Compound & Space group & System & Functional & Remark & Result & measured \\
\hline
Sn9Si7 & #35 & - & r2SCAN meta-GGA & doubtful: it includes the strain energy of another functional's geometry & formation energy 0.15 eV/atom & - \\
rock salt titanium nitride & #225 & - & DFT (PBEsol) & doubtful: it includes the strain energy of another functional's geometry & formation energy -1.95 eV/atom & formation enthalpy = -80 kcal/mol (298 K) \\
GeSb2Se2Te2 & R3m & sheet, 1 layer & rev-vdW-DF2 & - & mean distance to the nearest neighbour 2.872 Å; height between the outermost atoms 10.98 Å; lattice constant a 4.112 Å & - \\
La3Ce & #221 & - & r2SCAN+SOC & - & volume 34.1 Å³/atom & - \\
YIn3 & - & film with its surfaces parallel to the (111) planes, ~11 Å thick, outermost In replaced by Tl & DFT (PBE) & - & mean distance to the nearest neighbour 3.228 Å; height between the outermost atoms 8.620 Å; distance from a replaced site to the nearest atom of the rest of the film 3.311 Å & - \\
BiSbSTe2 & - & sheet & HSE06 hybrid DFT & - & calculated widest gap near the Fermi level 1.166 eV; calculated gap between filled and empty levels 1.166 eV & - \\
HfMoAs2(010) surface & #44 & slab thickness = 3.5 Å & DFT (PBEsol) & - & mean distance to the nearest neighbour 2.539 Å; distance between the film's outermost nuclei 5.212 Å; shortest distance between two atoms 2.495 Å & - \\
tetragonal rutile vanadium dioxide(001) surface & - & slab thickness = 4.2 Å & DFT (PBEsol) & - & density of states within about 0.2 eV of the Fermi level 0.361 states/eV per atom; spin polarisation near the Fermi level 97.62 %; largest spin moment on one atom 0.760 μB & - \\
InAlN2 & P3m1 & neutral N vacancy (next to 1 Al and 3 In), 36-atom cell & DFT (PBE) & - & mean outward shift of the defect site's first shell of neighbours -0.060 Å; largest shift of a host atom 0.246 Å & - \\
Janus SnSSe & P3m1 & As substituting for S, 1 in 9 & DFT-LDA & doubtful: it includes the strain energy of another functional's geometry & substitution energy 1.49 eV & - \\
buetschliite (K2CaC2O6) & - & - & WC & - & calculated widest gap near the Fermi level 4.382 eV; calculated gap between filled and empty levels 4.382 eV & - \\
GaAl6 & R-3m & Pb substituting for Al (site 2 of 3), 1 in 24 & DFT (PBE) & doubtful & density of states within about 0.4 eV of the Fermi level 0.370 states/eV per atom & - \\
In3GaSe4 & #156 & Sb_{Se} (site 4 of 4), 6.25% Sb doping, -2% biaxial strain in the (0001) plane & PBE+D3(BJ) & - & lattice constant a 3.883 Å; lattice constant c 16.90 Å; mean distance from the doped site to its 3 nearest neighbours 2.841 Å; change in volume per atom 1.049 % & - \\
VTaC2 & #123 & Zr_{Ta}, 1 out of 8 & r2SCAN+D3(BJ)-ATM & - & density of states within about 0.4 eV of the Fermi level 0.470 states/eV per atom & - \\
SnSi5C4Ge2 & #1 & neutral Sn_{Si} (site 1 of 5), 24-atom simulation cell, with respect to the elemental phases & DFT-LDA & - & formation energy 0.63 eV & - \\
Hg3Zn3Se3Te2S & P31m & B substituting for Zn, 1 in 9 & PBE+D3(BJ) & doubtful: it includes the strain energy of another functional's geometry & substitution energy 2.85 eV & - \\